Simulation summary

Compound, Space group, Case, Functional, Substitution energy [eV]
HfNiP, P-6m2, "point defect Fe_Ni, 1 out of 12", DFT (PBEsol), 0.73
Ba2MgGa4Al3, C222, "point defect Pb_Ga (site 3 of 3), 1 out of 12", r2SCAN meta-GGA, 0.10